Sc4Ir7Si6 (space group Im-3m, cubic), Sb_{Si} center, 1 in 12 by PBEsol -> density of states within about 0.4 eV of the Fermi energy 0.381 states/eV per atom
(11-20) Hf2CoCuGe2 surface (space group R3m, rhombohedral), 8.2 Å film by PBEsol (remark: doubtful: the gap is so narrow that the bands may be crossed or inverted) -> theoretical minimum direct band gap 0.063 eV
petříčekite (copper diselenide), (100) surface, 12.4 Å film by PBEsol -> density of states within about 0.2 eV of the Fermi energy 0.479 states/eV per atom
(010) M'-yttrium tantalate surface (space group P2/c, monoclinic), 16.3 Å film by AM05 -> valence band maximum below the vacuum level 7.38 eV
GaAl2, (001) film, about 9 Å thick ({111} on the underlying cubic axes) by WC -> density of states within about 0.2 eV of the Fermi energy 0.442 states/eV per atom
(010) HfTiSi4 surface (space group Amm2, orthorhombic), 7.2 Å film by BLYP -> density of states within about 0.2 eV of the Fermi energy 0.660 states/eV per atom
(100) Hg2MgS2Se surface (space group I-4m2, tetragonal), 4.2 Å film by PBEsol -> EA 4.09 eV
(111) L12 hafnium trialuminide surface, 7.0 Å film by PBEsol -> surface formation energy 1.29 J m⁻²